Computed values

* InGaZnO₄ (amorphous), reaction Ga-O + H2O → Ga-OH + H-O of one molecule with one Ga-O bond, typical 1.87 Å bond, attacked Ga [5 O], leaving O [1 Ga, 2 Zn, 1 In, 103°, 106° and 131° to the bond]: transition-state theory on r2SCAN+rVV10 (remark: not checked against measurements; a learned potential made the glass; other bonds change too; may be several orders of magnitude too high; the search is unsure in glasses with a metal; rough, as the saddle's unstable mode wasn't resolved; the attacked bond doesn't fully break; no tunnelling or back reaction) log10 of the rate per bond in s⁻¹ (in equilibrium with the gas at 1 bar, 25 °C) -11.8
* an O dangling bond (backed by three Hf) near the interface of amorphous HfO2 on monolayer MoS2, 1.8 Å into the amorphous HfO2 from interface 1, total charge 0, reaction: O-H → bare O + H on a nearby anion: r2SCAN+rVV10 (remark: one path at one site in one model; not checked against measurements) forward barrier 0.69 eV, reverse barrier 1.12 eV, reaction energy (final less initial state) -0.43 eV
* hydroxylated monoclinic HfO2(001), with 7.6 bridging OH per nm², O atom (bonded to H and C; donating an H bond to O) of intact adsorbed HCOOH, coverage 0.95 per nm²: PBEsol ΔSCF on r2SCAN+rVV10 geometries (remark: not checked against measurements; at best metastable, as a reacted form is lower) core-level O 1s binding-energy shift (relative to O bonded to H and C in gaseous HCOOH) -1.70 eV
* a single Sn adatom at an A step (with a square microfacet) of Ni(111): r2SCAN+rVV10 (remark: this method missed its lab check on barriers) hopping barrier on the upper terrace 0.109 eV, hopping barrier along the step's foot 0.276 eV, barrier for descending the step by a hop, from its upper edge 0.426 eV, Ehrlich-Schwoebel barrier by a hop (descent saddle less terrace saddle) 0.475 eV, barrier for descending the step by exchange, from its upper edge 0.563 eV, Ehrlich-Schwoebel barrier by exchange (descent saddle less terrace saddle) 0.612 eV
* a-In–Ga–Zn–O with cation ratio In:Ga:Zn = 1:2:1, O atom (bonded to 2 In, 1 Ga and 1 Zn; to 2 In and 2 Ga without the defect; 3.62 Å from the defect) at an O vacancy (charge 0; the missing O was bonded to 1 In, 1 Ga and 1 Zn; nearest metals Ga at 1.7 Å, Zn at 1.7 Å, In at 2.9 Å, Ga at 3.1 Å and Ga at 3.2 Å): r2SCAN (remark: such values missed their lab check; a learned potential made the glass; includes a lasting rearrangement of the glass) quadrupole coupling C_Q of ¹⁷O -2.50 MHz, field-gradient asymmetry η 0.22
* InAlP₂ (P-4m2) containing 1.4×10²¹ Be atoms/cm³ in place of 12.5% of the In atoms, ordered-alloy model without spin-orbit coupling, periodic arrangement of neutral dopant atoms, undoped bulk r2SCAN cell dimensions: r2SCAN (remark: not checked against measurements) Fermi level below the valence band edge (undoped host with as many holes in jellium) 0.294 eV
* bare rutile SnO₂(110), ordered monolayer of the alcohol C18H38O (R-OH → RO* + H*, R = octadecyl, H* on a surface anion), 2.33 molecules/nm², 1 per cell: r2SCAN+rVV10 on rev-vdW-DF2 geometries (remark: not checked against measurements; sensitive to the slab's thickness) reaction energy per molecule (from the uncoated surface and the gas, negative if favourable) -3.55 eV
* HfZrO₄ in Pc, nitrogen substitutional on oxygen complexed with a tungsten substitutional on hafnium, polar orthorhombic phase, Hf and Zr in alternate (001) planes, charge 0, spin 1/2, on the O site with 2 Hf and 1 Zr at a mean 2.11 Å, about C1 symmetry, nucleus: O with 1 Hf at 2.02 Å and 2 Zr at 2.03 to 2.14 Å, 2.77 Å from the atom with the most spin: PBEsol on HSE06 geometries (remark: the sign means little, as η is near 1) quadrupole coupling eQVzz/h of ¹⁷O -0.87 MHz
* W self-diffusion along the coherent interface of W(001) with TiN(001), surface cell ratio 1:1, misorientation 0°, ε1 = 5.9% and ε2 = 5.9% in TiN: PBEsol (remark: the same calculation in r2SCAN missed its lab check; an idealized interface) migration barrier of the W vacancy (along [010]) 2.38 eV, migration barrier of the W vacancy (along [-100]) 2.38 eV, migration barrier of the W self-interstitial (along [010]) 1.39 eV, migration barrier of the W self-interstitial (along [-100]) 1.39 eV
* single layer of SnS-type SiSe, without the polar distortion, lattice held at that of the polar form: PBEsol (remark: not checked against measurements; the gap closes away from the polar form, so it's sensitive to the k-mesh; the gap closes, so it's sensitive to the k-mesh) energy relative to the polar form 63.17 meV per 4-atom cell
* Si(OH)F₂-GeH₃ SiGe cluster at the second transition state of aqueous HO₂⁻ oxidation of its Si-Ge bond, 3 further explicit waters, etchant at 1 mol/L, multistep oxidation; at this point: Ge-O forms, Si-Ge breaks, O-O breaks and H transfer: B3LYP-D4/C-PCM Si-Ge distance (bond to the leaving group) 2.532 Å, magnitude of the imaginary frequency 413 cm-1
* amorphous SiO₂ with a surface OH density of 4.1 nm⁻², band of the bend of CH bonded to two C and Hf (mixed with the C-C stretch of CH bonded to two C and Hf; antisymmetric deformation of CH3 bonded to N; the highest in wavenumber of 6 such; 3 modes per cell) at the reacting site before the step O-H* + (O)2Hf(C5H5)(NMe2)* → (O)3Hf(C5H5)* + HNMe2 (earlier: HfCp(NMe2)3 binds at O-H and loses NMe2 as HNMe2, then the grafted group loses NMe2 as HNMe2 to another O-H), in-plane cell area of 1.5 nm²: r2SCAN+rVV10 (remark: not checked against measurements; one small patch, and a learned potential made the glass) infrared intensity (per cell, field normal to the surface) 0.5 km/mol
* Si, substitutional aluminum atom complexed with interstitial chromium, C3v-symmetric defect, net charge 0: HSE06 at r2SCAN's lattice bond length Al-Si (the shortest at the defect, 64-site cell, one k-point) 2.350 Å
* aqueous conversion of [Ru(C2H3O2)2(OH)(H2O)3] (octahedral, doublet, ligand bound by 2 carboxyl O) to [Ru(C2H3O2)2(OH)(H2O)] (octahedral, doublet, ligand bound by 4 carboxyl O), balanced by liquid water; ligand, in any protonation state: acetate: LC-ωPBE-D3(BJ)/SMD//B3LYP-D4 with no outer waters (remark: not checked against measurements) standard Gibbs energy change at 25 °C 16.5 kJ/mol
* 3C-SiC in F4̄3m, boron substitutional on carbon complexed with a boron substitutional on carbon, 3C polytype, charge -1, spin 1/2, about C2v symmetry, nucleus: Si with 4 C at 1.88 to 1.89 Å, 4.79 Å from the atom with the most spin, mean of 2 alike: PBEsol on HSE06 geometries net spin on the atom (in its Voronoi cell) 0.008 electrons
* rhombohedral LaAlO₃ in R3̄c, interstitial cobalt: r2SCAN with HSE06 band edges (remark: a lower state may be missing; a further charge may be stable) highest stable charge 3 e, lowest stable charge 0.00 e